## Li$_{3}$Pb$_{2}$Cl$_{7}$ [Cmc2$_{1}$]
r2SCAN+rVV10 results
Bader partial charge averaged over Li sites: 0.91 e
Bader partial charge averaged over Pb sites: 1.34 e
Bader partial charge averaged over Cl sites: -0.77 e

## La2YCoIn [P4/mmm]
r2SCAN results
Bader partial charge averaged over La sites: 0.97 e
Bader partial charge averaged over Y sites: 1.47 e
Bader partial charge averaged over Co sites: -1.52 e
Bader partial charge averaged over In sites: -1.88 e

## K3LiZr3S8 [R-3m]
r2SCAN results
Bader partial charge averaged over K sites: 0.82 e
Bader partial charge averaged over Li sites: 0.90 e
Bader partial charge averaged over Zr sites: 2.22 e
Bader partial charge averaged over S sites: -1.25 e

## Sr$_{2}$LaAu [Amm2]
r2SCAN results
Bader partial charge averaged over Sr sites: 0.67 e
Bader partial charge averaged over La sites: 0.65 e
Bader partial charge averaged over Au sites: -1.99 e

## PbF2 [Fm-3m]
r2SCAN results
Bader partial charge averaged over Pb sites: 1.62 e
Bader partial charge averaged over F sites: -0.81 e

## Rb$_{2}$TlInCl$_{6}$ [P2$_{1}$/c]
r2SCAN+rVV10 results
Bader partial charge averaged over Rb sites: 0.88 e
Bader partial charge averaged over Tl sites: 0.75 e
Bader partial charge averaged over In sites: 1.74 e
Bader partial charge averaged over Cl sites: -0.71 e

## Rb$_{2}$ZrCl$_{2}$F$_{4}$ [C2/m]
r2SCAN results
Bader partial charge averaged over Rb sites: 0.90 e
Bader partial charge averaged over Zr sites: 2.76 e
Bader partial charge averaged over Cl sites: -0.74 e
Bader partial charge averaged over F sites: -0.77 e

## Al$_{2}$CrO$_{5}$ [C2/c]
r2SCAN+U results
Bader partial charge averaged over Al sites: 2.59 e
Bader partial charge averaged over Cr sites: 2.10 e
Bader partial charge averaged over O sites: -1.46 e

## Ba$_{3}$Rh$_{7}$Si$_{2}$ [R$\bar{3}$m]
r2SCAN results
Bader partial charge averaged over Ba sites: 1.15 e
Bader partial charge averaged over Rh sites: -0.77 e
Bader partial charge averaged over Si sites: 0.96 e

## MgCdCr$_{4}$O$_{8}$ [F$\bar{4}$3m]
r2SCAN+U results
Bader partial charge averaged over Mg sites: 1.75 e
Bader partial charge averaged over Cd sites: 1.29 e
Bader partial charge averaged over Cr sites: 1.85 e
Bader partial charge averaged over O sites: -1.31 e

## CsIF$_{8}$ [P4/nmm]
r2SCAN results
Bader partial charge averaged over Cs sites: 0.98 e
Bader partial charge averaged over I sites: 4.01 e
Bader partial charge averaged over F sites: -0.62 e

## HfMoN [P4/nmm]
r2SCAN results
Bader partial charge averaged over Hf sites: 2.01 e
Bader partial charge averaged over Mo sites: -0.12 e
Bader partial charge averaged over N sites: -1.88 e